When the (710) surface of CsCu2Sc3Te6 (C2/m) (ending in CuTe over CsSc3Te4, from the bulk band edges) is calculated with HSE06 hybrid DFT, the CBM depth below vacuum is 4.01 eV. We ran HSE06 hybrid DFT on the (100) surface of Sr6ZrO8 (Fm-3m) (ending in Sr2ZrO4 over O, from the bulk band edges) and found that its CBM depth below vacuum is -0.04 eV. We ran HSE06 hybrid DFT on the (100) surface plane of tantala (Pmmn) (outermost layer Ta2O5, subsurface Ta2O5, from the bulk band edges) and found that its CBM depth below vacuum is 3.82 eV. In the lab, Ta2O5 (phase not stated) shows an electron affinity of 3.2 eV. When the (010) surface plane of calcium acid pyrophosphate (C2/c) (outermost layer 2 H, subsurface 2 O and 2 O, from the bulk band edges) is calculated with r2SCAN meta-GGA, the CBM depth below vacuum is 1.91 eV. When the (10-1) surface plane of SrMgP3O2N5 (P21/c) (outermost layer P, subsurface 2 N, O, SrMgN, P2O, 2 N, 2 N, P2O, SrMgN, O, 2 N, P, P, 2 N, O, SrMgN and P2O, from the bulk band edges) is calculated with HSE06 hybrid DFT, the CBM depth below vacuum is 0.77 eV. When the (01-12) surface of CrMoF6 (R-3) (ending in F over 2 F, from the bulk band edges) is calculated with r²SCAN+U, the CBM depth below vacuum is 5.50 eV. We ran HSE06 hybrid DFT on the (100) surface plane of Be2Si2As3P (C2) (outermost layer a half-occupied layer of As, subsurface BeSi, from the bulk band edges) and found that its CBM depth below vacuum is 4.31 eV. We ran r2SCAN meta-GGA on the (100) surface plane of Cu4SiP8 (I41/a) (outermost layer P, subsurface Cu, from the bulk band edges) and found that its CBM depth below vacuum is 3.69 eV. When the (010) surface plane of copper indium sulfide (Pna21) (outermost layer S, subsurface CuIn, from the bulk band edges) is calculated with HSE06 hybrid DFT, the CBM depth below vacuum is 4.63 eV. When CuInS2 (chalcopyrite, I-42d) is measured, the electron affinity is 4.04 eV. When the (10-1) surface plane of YAgSn2S4 (P2/m) (outermost layer a half-occupied layer of AgSn, subsurface S, from the bulk band edges) is calculated with r2SCAN meta-GGA, the CBM depth below vacuum is 3.95 eV. We ran r2SCAN meta-GGA on the (011) surface plane of Y2Si4CN6 (P21/c) (outermost layer Y (out of YN), subsurface N (out of YN) and SiC, from the bulk band edges) and found that its CBM depth below vacuum is 0.81 eV. We ran HSE06 hybrid DFT on the (110) surface plane of monoclinic Y2MoO6 (outermost layer a half-occupied layer of O, subsurface O, O, Mo, 2 O, Y, a half-occupied layer of O and Y, from the bulk band edges) and found that its CBM depth below vacuum is 5.41 eV. When the (001) surface plane of alpha-lead(II) oxide (P4/nmm) (outermost layer Pb, subsurface 2 O, from the bulk band edges) is calculated with HSE06 hybrid DFT, the CBM depth below vacuum is 2.58 eV. We ran r2SCAN meta-GGA on the (102) surface plane of Cu2AlBS4 (I-4) (outermost layer S, subsurface Cu2AlBS2, from the bulk band edges) and found that its CBM depth below vacuum is 3.50 eV. We ran r2SCAN meta-GGA on the (010) surface plane of Y4GeO8 (Pnma) (outermost layer O, subsurface O, Y and Y2GeO4, from the bulk band edges) and found that its CBM depth below vacuum is 1.77 eV. When the (10-10) surface of BaCa2Te3 (P-3m1) (ending in half a plane of BaTe over CaTe, from the bulk band edges) is calculated with HSE06 hybrid DFT, the CBM depth below vacuum is 2.50 eV.